Computed values

formula & symmetry & system & expt. & functional & remark & result \\
\hline
PbSnTe2 & R3m & -1.2% uniaxial strain along [1-100] & - & PBEsol & - & energy relative to the unstrained cell 0.576 meV/atom; uniaxial stress, positive in tension -0.426 GPa \\
Zn$_5$Ga$_2$S$_8$ (zinc gallium sulfide) & I$\bar{4}$m2, No. 119 & - & - & r2SCAN & - & volume 20.1 Å³/atom \\
Ag$_2$Cu$_3$Ge (silver copper germanide) & R$\bar{3}$m, No. 166 & - & - & PET-OMat-S (machine-learned potential) & without LO-TO splitting & highest zone-center phonon frequency 307 cm-1 \\
HfZrN2 & P4/mmm & - & - & PBEsol & - & phonon-limited resistivity at 300 K 11.0 μΩ cm \\
Sn$_5$Pb$_3$Si$_2$ (tin lead silicide) & Cm, No. 8 & - & - & TASK & - & density of states within about 0.2 eV of the Fermi level 0.069 states/eV per atom \\
Re$_4$S$_4$Te$_3$Se & R3m, No. 160 & (0001) in-plane biaxial strain of +1% & - & PET-OMat-S (machine-learned potential) & - & energy relative to the unstrained cell 2.270 meV/atom; mean in-plane stress, positive in tension 1.665 GPa \\
Fr2AgGaF6 & Fm-3m & -0.75% isotropic strain within the (111) plane & - & r2SCAN & - & lowest optical phonon at the zone centre (negative if imaginary) 61.45 cm⁻¹ \\
Ag$_2$LuGaSe$_2$Te$_2$ & C2, No. 5 & - & - & r2SCAN & - & volume 30.0 Å³/atom \\
BePb$_3$S$_4$ (beryllium lead sulfide) & C2/m, No. 12 & - & - & PBEsol & without LO-TO splitting & highest zone-center phonon frequency 911 cm-1 \\
intermetallic Mg$_3$TiIr$_4$ & P4/mmm, No. 123 & - & - & PBEsol & - & lowest optical phonon at the zone centre (negative if imaginary) 86.74 cm⁻¹; resistivity from phonons at 300 K (in the basal plane) 5.549 μΩ cm; resistivity from phonons at 300 K (along c) 4.850 μΩ cm; electron-phonon coupling constant λ 0.173; electrons' mean free path at 300 K 22.50 nm \\
In6GaPAs6 & R3m & - & - & PET-OMAD-S (machine-learned potential) & - & bulk modulus 55 GPa \\
Mg$_2$Cu$_3$As (magnesium copper arsenide) & R$\bar{3}$m, No. 166 & - & - & HSE06 & - & lowest optical phonon at the zone centre (negative if imaginary) 79.86 cm⁻¹ \\
TaWMo2N4 & P-3m1 & at 6 GPa & - & r2SCAN-L & - & volume 10.2 Å³/atom \\
La2ZnHfO6 & R-3 & on the lattice of La2ZnPtO6 & - & r2SCAN & - & static dielectric constant 42.9 \\
Nb$_3$VCN$_2$ & Immm, No. 71 & - & - & HSE03 & - & volume 11.3 Å³/atom \\
SnSi11 & P3m1 & - & - & r2SCAN & - & lowest optical phonon at the zone centre (negative if imaginary) 53.05 cm⁻¹ \\
Ba$_2$ZrS$_2$Te$_2$ & I4/mmm, No. 139 & - & - & PBEsol & - & bulk modulus 50 GPa \\
intermetallic Ni$_2$PdIn & P4/mmm, No. 123 & same cell size and shape as Ni$_2$AuIn & - & r2SCAN & doubtful & mean Fermi velocity 2.831 10⁵ m/s \\
intermetallic Ca$_2$Sn$_3$Al & Cm, No. 8 & - & - & LDA & - & volume 25.2 Å³/atom \\
Cs$_2$Li$_4$Br$_5$Cl & I$\bar{4}$2m, No. 121 & +1.2% [100]/[001] shear strain & - & CAM-B3LYP & - & calculated smallest direct gap 8.864 eV \\
Ag$_4$CuAu$_3$Sb$_4$ (silver copper gold antimonide) & I$\bar{4}$2m, No. 121 & - & - & r2SCAN & - & density of states within about 0.4 eV of the Fermi level 0.306 states/eV per atom; highest zone-centre vibration of the computed cell 155.1 cm⁻¹; energy of mixing from AgCuSb and AgAuSb in the P4/nmm structure 4.412 meV/atom \\
intermetallic PrAuPb & P6$_3$mc, No. 186 & - & - & PBEsol+U & - & density of states within about 0.2 eV of the Fermi level 0.193 states/eV per atom; spin polarisation near the Fermi level 37.14 %; largest spin moment on one atom 1.996 μB \\
AlB$_5$N$_6$ & R3, No. 146 & - & - & GFN1-xTB (tight binding) & - & volume 6.8 Å³/atom \\
BaTaNbO$_6$ (barium tantalum niobium oxide) & Cm, No. 8 & - & - & PBEsol & - & lowest optical phonon at the zone centre (negative if imaginary) 80.81 cm⁻¹; mean electronic relative permittivity 4.089; long-wavelength refractive index (mean over directions) 2.022 \\
Mg$_2$BeBN$_3$ & P6$_3$/mmc, No. 194 & - & - & HSE06 & - & calculated smallest direct gap 4.268 eV \\
CuPt-ordered InAlP2 & R3m & -2% biaxial strain in the (0001) plane & Al0.5In0.5P (alloy, F-43m): smallest direct gap = 2.61 eV (film, 6e+17 carriers per cm³, p-type cladding layer in laser structure, photoreflectance) & HSE06 & - & calculated smallest direct gap 2.466 eV; energy relative to the unstrained cell 10.37 meV/atom; mean in-plane stress, positive in tension -3.605 GPa \\
Na2MgZnAs2 & P-4m2 & - & - & HSE06 & - & calculated smallest direct gap 1.060 eV; hole mass (harmonic mean over directions) 0.193 m_e; shear modulus (Hill average) 21.32 GPa; Young's modulus (Hill average) 55.29 GPa; elastic constant C11 76.31 GPa; elastic constant C12 37.18 GPa \\
AgCuAl$_2$S$_4$ (silver copper aluminum sulfide) & I$\bar{4}$, No. 82 & - & - & PET-OMAD-S (machine-learned potential) & - & elastic constant C44 30.70 GPa; Poisson's ratio (Hill average) 0.361; longitudinal speed of sound in a polycrystal 5.443 km/s; transverse speed of sound in a polycrystal 2.539 km/s; elastic Debye temperature 317.3 K \\
SeOF$_2$ (seleninyl fluoride) & P1, No. 1 & at 3 gigapascals & - & B3LYP & - & calculated band gap 5.30 eV \\
CdScInO4 & Imma & - & - & r2SCAN & - & static dielectric constant 12.7 \\
Mg2BeHg3Se3Te3 & Cm & - & - & TASK & - & mean electron effective mass 0.13 m_e \\
Sc$_2$SiGeSe$_6$ & R3, No. 146 & - & - & HSE06+D3(BJ) & doubtful & hole mass (harmonic mean over directions) 1.788 m_e \\